Computed values

Formula, Symmetry, System, experimental value, Functional, Remark, Result
Sn2Ge2Se3Te, Pm, -, -, rev-vdW-DF2, -, bulk modulus B 26 GPa
In6GaP5As2, I4mm, -, -, DFT-r2SCAN, -, ΔHf -0.08 eV/atom
BiMn2ScO6, R3, -0.8% biaxial strain in the (0001) plane, -, DFT-PBE, -, net spin moment 0.80 Bohr magnetons per atom
Ga2TeSe, -, "ultrathin sheet, isotropic in-plane strain of +3%", -, DFT-PBEsol, -, elastic strain energy 13.46 meV atom⁻¹; mean in-plane 2D stress (positive = tensile) 2.130 N/m
tetragonal perovskite PbTiO3, -, "ε_[110] = +4.5%, uniaxial", "unstrained PbTiO3 (P4mm): electronic permittivity = 7 (300 K); unstrained PbTiO3 (tetragonal, P4mm): refractive index = 2.75 (at 589 nm)", DFT-PBEsol, -, mean high-frequency relative permittivity 7.601; static refractive index n(0) averaged over directions 2.757
beta-Sn3N4, -, -, -, DFT-r2SCAN, doubtful, harmonic mean of the directional hole effective masses 2.686 m_0
BiRuLa2O6, R3, -, -, DFT-PBE, -, cell volume per atom 15.2 Å³/atom
Ta2W3S5Se5, "Cm, monoclinic", -, -, PBE+D3(BJ), -, cell volume per atom 19.1 Å³/atom